Computed values

With transition-state theory on r²SCAN+rVV10, we obtain for HfCl4 adsorbed on a full inhibitor layer of 1-hexene (bound by BuCHCH2 → C6H11* + ½ H2; 2.7 per nm²), less one molecule per cell, on clean (111) facet of Cu (1.48 nm² supercell) (remark: not checked against measurements; the inhibitors move aside, over an unknown barrier; with estimated vibrations) an Arrhenius parameter E_a of molecular desorption at 250 °C of 1.53 eV, a log10(A_des / s⁻¹) for molecular desorption at 250 °C of 16.8, a log10(k_des/s⁻¹) for molecular desorption at 150 °C of -1.4, a log10(k_des/s⁻¹) for molecular desorption at 250 °C of 2.1 and a log10(k_des/s⁻¹) for molecular desorption at 350 °C of 4.4.

Calculations on the reaction Hf(NMe2)4 → C8H23HfN4* + H* (by C-H scission; Hf(NMe2)4 = tetrakis(dimethylamido)hafnium) at a full inhibitor layer of butylsilane (bound by SiH3(nBu) → SiC4H10* + H2; 6.3 per nm²) on clean (0001) facet of Ru (1.57 nm² supercell) with r²SCAN+rVV10 (remark: not checked against measurements; a surface atom is drawn up, over an unknown barrier; from a constrained structure, not a true saddle; the inhibitors move aside, over an unknown barrier; the reference layer relaxed to a lower form) yield an apparent barrier (transition state vs. separated reactants) of 6.65 eV, an energy barrier with respect to the adsorbed state of 7.32 eV and an increase in TS energy caused by the inhibitor, relative to the uninhibited surface, each at its best site of 10.23 eV.

With transition-state theory on optB88-vdW//r²SCAN+rVV10, we obtain for the reaction [C4H9S]* + MoOF4 → F* + [C4H9S]MoOF3* at a full inhibitor layer of butanethiol (bound by BuSH → C4H9S* + ½ H2; 6.1 per nm²) on clean (110) facet of W (1.48 nm² supercell, gas pressure 10 Pa) (remark: not checked against measurements; from a constrained structure, not a true saddle; the adsorbed precursor is ionized, so this holds only at about one per cell; the separated products may be too high; the top may be a constrained point on the way into the layer; with estimated vibrations) a lg(r_net / s⁻¹) per site, competing pathways excluded, T = 250 °C of -11.1, a lg(r_net / s⁻¹) per site, competing pathways excluded, T = 400 °C of -8.9 and a lg(r_net / s⁻¹) per site, competing pathways excluded, T = 550 °C of -8.3.

Calculations on W(CO)6 adsorbed on a full inhibitor layer of aniline (bound by aniline → C6H6N* + ½ H2; 4.5 per nm²) on bare TiN(100) (1.78 nm² cell, gas at 10 Pa) with transition-state theory on r²SCAN+rVV10 (remark: not checked against measurements; its electronic state is in doubt; with estimated vibrations) yield a log10(equilibrium coverage) of the molecularly adsorbed species at 250 °C, as a fraction of sites and with reactions neglected of -10.4.